Computed values

When the gas-phase reaction Hf(CH3O)(MeCp)2(CH3) + HOSiH2OSiH2OH → Hf(OSiH2OSiH2OH)(CH3O)(MeCp)2 + CH4 (second reactant: a molecular model of a pair of neighbouring silanols; surface modeled: silica) is calculated with transition-state theory with Eckart tunneling on PW6B95-D3(BJ)//ωB97X-D3(BJ) (remark: not checked against measurements; a proton relay through the neighboring OH wasn't searched, and can be far lower), the log10 rate constant (cm3 molecule-1 s-1, 100 °C, high-P limit) is -19.1, the log10 rate constant (cm3 molecule-1 s-1, 200 °C, high-P limit) is -18.9, the log10 rate constant (cm3 molecule-1 s-1, 300 °C, high-P limit) is -18.8 and the log10 rate constant (cm3 molecule-1 s-1, 400 °C, high-P limit) is -18.7.

When the gas-phase reaction Si(CH3)3(OCH3) + Si(OH)(OSiH3)3 → Si(CH3)3(OSi(OSiH3)3) + CH3OH (second reactant: a molecular model of a lone silanol; surface modeled: silica) is calculated with transition-state theory with Eckart tunneling on r2SCAN-D4//ωB97X-D3(BJ) (remark: not checked against measurements), the log10 rate constant (cm3 molecule-1 s-1, 100 °C, high-P limit) is -30.2, the log10 rate constant (cm3 molecule-1 s-1, 200 °C, high-P limit) is -27.5, the log10 rate constant (cm3 molecule-1 s-1, 300 °C, high-P limit) is -25.8 and the log10 rate constant (cm3 molecule-1 s-1, 400 °C, high-P limit) is -24.5.

We ran transition-state theory with Eckart tunneling on r2SCAN-D4//ωB97X-D3(BJ) on the homogeneous gas reaction VOCl$_{3}$ + NH$_{3}$ → V(NH$_{2}$)(OH)Cl$_{3}$ (addition route) (remark: not checked against measurements; may be far slower at low pressure) and found that its log10 rate constant (cm3 molecule-1 s-1, 100 °C, high-P limit) is -34.5, its log10 rate constant (cm3 molecule-1 s-1, 200 °C, high-P limit) is -30.2, its log10 rate constant (cm3 molecule-1 s-1, 300 °C, high-P limit) is -27.3 and its log10 rate constant (cm3 molecule-1 s-1, 400 °C, high-P limit) is -25.2.

When the gas-phase reaction Ru(EtCp)(dmpd) + Si(NH2)4 → Ru(NHSi(NH2)3)(EtCp) + Hdmpd (second reactant: a molecular model of an amino group; surface modeled: silicon nitride; Hdmpd: 2,4-dimethyl-1,3-pentadiene, dmpd: 2,4-dimethylpentadienyl) is calculated with transition-state theory with Eckart tunneling on ωB97M-V//ωB97X-D3(BJ) (remark: not checked against measurements), the log10 rate constant (cm3 molecule-1 s-1, 100 °C, high-P limit) is -31.3, the log10 rate constant (cm3 molecule-1 s-1, 200 °C, high-P limit) is -28.0, the log10 rate constant (cm3 molecule-1 s-1, 300 °C, high-P limit) is -25.9 and the log10 rate constant (cm3 molecule-1 s-1, 400 °C, high-P limit) is -24.4.

We ran transition-state theory with Eckart tunneling on PBE0-D3(BJ)//ωB97X-D3(BJ) on the gas-phase oxidative addition CoCp(CO) + CH3CH2I → Co(C2H5)CpI(CO) (remark: the same calculation in ωB97M-V missed its lab check on rates; needs a change of spin, so may be far slower; may be far slower at low pressure; backside and radical paths weren't searched) and found that its log₁₀ k$_{∞}$ at 100 °C (triplet PES, k$_{∞}$ in cm³ molec⁻¹ s⁻¹) is -22.2, its log₁₀ k$_{∞}$ at 200 °C (triplet PES, k$_{∞}$ in cm³ molec⁻¹ s⁻¹) is -20.6, its log₁₀ k$_{∞}$ at 300 °C (triplet PES, k$_{∞}$ in cm³ molec⁻¹ s⁻¹) is -19.5 and its log₁₀ k$_{∞}$ at 400 °C (triplet PES, k$_{∞}$ in cm³ molec⁻¹ s⁻¹) is -18.7.

We ran transition-state theory with Eckart tunneling on r2SCAN-D4//ωB97X-D3(BJ) on the gas-phase reaction Si(OCH3)3(CH2CH2CH3) + HOSiH2OSiH2OH → Si(OCH3)2(CH2CH2CH3)(OSiH2OSiH2OH) + CH3OH (path: proton relay through the neighboring OH; second reactant: a molecular model of a pair of neighbouring silanols; surface modeled: silica) (remark: not checked against measurements; the direct proton transfer may be lower) and found that its log10 rate constant (cm3 molecule-1 s-1, 100 °C, high-P limit) is -27.2, its log10 rate constant (cm3 molecule-1 s-1, 200 °C, high-P limit) is -25.5, its log10 rate constant (cm3 molecule-1 s-1, 300 °C, high-P limit) is -24.3 and its log10 rate constant (cm3 molecule-1 s-1, 400 °C, high-P limit) is -23.4.

We ran transition-state theory with Eckart tunneling on ωB97M-V//ωB97X-D3(BJ) on the gas-phase protolysis Rh(acac)(cod) + HI → Rh(cod)I + Hacac (Hacac: acetylacetone (enol), acac: acetylacetonate, cod: 1,5-cyclooctadiene) (remark: this method missed its lab check on rates) and found that its log10 rate constant (cm3 molecule-1 s-1, 100 °C, high-P limit) is -15.2, its log10 rate constant (cm3 molecule-1 s-1, 200 °C, high-P limit) is -15.0, its log10 rate constant (cm3 molecule-1 s-1, 300 °C, high-P limit) is -14.8 and its log10 rate constant (cm3 molecule-1 s-1, 400 °C, high-P limit) is -14.7.

When the gas-phase reaction HfCpCl3 + B(OH)(OSiH3)2 → Hf(OB(OSiH3)2)Cl3 + CpH (second reactant: a molecular model of boron's hydroxyl; surface modeled: silica) is calculated with transition-state theory with Eckart tunneling on ωB97M-V//ωB97X-D3(BJ) (remark: not checked against measurements; another of the model's groups binds in the highest saddle, which may lie too low; part of the path wasn't followed, so the barrier may be higher), the log10 rate constant (cm3 molecule-1 s-1, 100 °C, high-P limit) is -26.9, the log10 rate constant (cm3 molecule-1 s-1, 200 °C, high-P limit) is -24.9, the log10 rate constant (cm3 molecule-1 s-1, 300 °C, high-P limit) is -23.5 and the log10 rate constant (cm3 molecule-1 s-1, 400 °C, high-P limit) is -22.4.

When the gas-phase protolysis CoCp(CO)2 + N2H4 → Co(NH2NH)(CO)2 + CpH is calculated with transition-state theory with Eckart tunneling on r2SCAN-D4//ωB97X-D3(BJ) (remark: the same calculation in ωB97M-V missed its lab check on rates), the log10 rate constant (cm3 molecule-1 s-1, 100 °C, high-P limit) is -32.5, the log10 rate constant (cm3 molecule-1 s-1, 200 °C, high-P limit) is -28.8, the log10 rate constant (cm3 molecule-1 s-1, 300 °C, high-P limit) is -26.3 and the log10 rate constant (cm3 molecule-1 s-1, 400 °C, high-P limit) is -24.5.

When the gas-phase reaction HF + Si(OH)(OSiH3)3 → H2O + SiF(OSiH3)3 (second reactant: a molecular model of a lone silanol; surface modeled: silica) is calculated with transition-state theory with Eckart tunneling on PW6B95-D3(BJ)//ωB97X-D3(BJ) (remark: not checked against measurements), the log10 rate constant (cm3 molecule-1 s-1, 100 °C, high-P limit) is -24.0, the log10 rate constant (cm3 molecule-1 s-1, 200 °C, high-P limit) is -22.0, the log10 rate constant (cm3 molecule-1 s-1, 300 °C, high-P limit) is -20.7 and the log10 rate constant (cm3 molecule-1 s-1, 400 °C, high-P limit) is -19.7.

We ran transition-state theory with Eckart tunneling on ωB97M-V//ωB97X-D3(BJ) on vapor-phase SiH$_{2}$ insertion into a bond of SiH$_{2}$(CH$_{3}$)$_{2}$ producing CH$_{3}$SiH(CH$_{3}$)SiH$_{3}$ (remark: this method missed its lab check on rates; in ωB97M-V at 300 °C it's limited by collisions, so only an upper bound; a lower saddle may exist; overstated, as the saddle lies below the reactants; may be far slower at low pressure) and found that its log10 rate constant (cm3 molecule-1 s-1, 100 °C, high-P limit) is -9.3, its log10 rate constant (cm3 molecule-1 s-1, 200 °C, high-P limit) is -9.3, its log10 rate constant (cm3 molecule-1 s-1, 300 °C, high-P limit) is -9.3 and its log10 rate constant (cm3 molecule-1 s-1, 400 °C, high-P limit) is -9.5.

When the gas-phase protolysis WF6 + HN(CH3)2 → W(N(CH3)2)F5 + HF is calculated with transition-state theory with Eckart tunneling on CCSD(T)//ωB97X-D3(BJ) (remark: the same calculation in ωB97M-V missed its lab check on rates; its basis overbinds saddles with such heavy atoms, so the barrier is probably too low), the log10 rate constant (cm3 molecule-1 s-1, 100 °C, high-P limit) is -25.0, the log10 rate constant (cm3 molecule-1 s-1, 200 °C, high-P limit) is -22.8, the log10 rate constant (cm3 molecule-1 s-1, 300 °C, high-P limit) is -21.3 and the log10 rate constant (cm3 molecule-1 s-1, 400 °C, high-P limit) is -20.2.

We ran transition-state theory with Eckart tunneling on ωB97M-V//ωB97X-D3(BJ) on the gas-phase protolysis MnCp2 + N2H4 → Mn(NH2NH)Cp + CpH (remark: this method missed its lab check on rates; a ground state's spin is unsure) and found that its log10 rate constant (cm3 molecule-1 s-1, 100 °C, high-P limit) is -24.6, its log10 rate constant (cm3 molecule-1 s-1, 200 °C, high-P limit) is -22.3, its log10 rate constant (cm3 molecule-1 s-1, 300 °C, high-P limit) is -20.8 and its log10 rate constant (cm3 molecule-1 s-1, 400 °C, high-P limit) is -19.7.

When the gas-phase reaction HF + cyclo[NHSiH2NHSiH2] → NH2SiH2NHSiH2F (second reactant: a molecular model of a silazane ring of two Si; surface modeled: silicon nitride) is calculated with transition-state theory with Eckart tunneling on CCSD(T)//ωB97X-D3(BJ) (remark: not checked against measurements; a structure keeps a stray imaginary mode), the log10 rate constant (cm3 molecule-1 s-1, 100 °C, high-P limit) is -19.3, the log10 rate constant (cm3 molecule-1 s-1, 200 °C, high-P limit) is -18.0, the log10 rate constant (cm3 molecule-1 s-1, 300 °C, high-P limit) is -17.1 and the log10 rate constant (cm3 molecule-1 s-1, 400 °C, high-P limit) is -16.5.

When the reaction of ZrCl$_{4}$ with CH$_{3}$OH to form Zr(CH$_{3}$O)Cl$_{3}$ and HCl in the gas phase is calculated with transition-state theory with Eckart tunneling on PW6B95-D3(BJ)//ωB97X-D3(BJ) (remark: the same calculation in ωB97M-V missed its lab check on rates), the log10 rate constant (cm3 molecule-1 s-1, 100 °C, high-P limit) is -14.7, the log10 rate constant (cm3 molecule-1 s-1, 200 °C, high-P limit) is -14.5, the log10 rate constant (cm3 molecule-1 s-1, 300 °C, high-P limit) is -14.3 and the log10 rate constant (cm3 molecule-1 s-1, 400 °C, high-P limit) is -14.2.

We ran transition-state theory with Eckart tunneling on PW6B95-D3(BJ)//ωB97X-D3(BJ) on the abstraction reaction SiH$_{2}$I$_{2}$ + H → SiH$_{2}$I + HI in the gas phase and found that its log10 rate constant (cm3 molecule-1 s-1, 100 °C, high-P limit) is -11.8, its log10 rate constant (cm3 molecule-1 s-1, 200 °C, high-P limit) is -11.5, its log10 rate constant (cm3 molecule-1 s-1, 300 °C, high-P limit) is -11.2 and its log10 rate constant (cm3 molecule-1 s-1, 400 °C, high-P limit) is -11.0.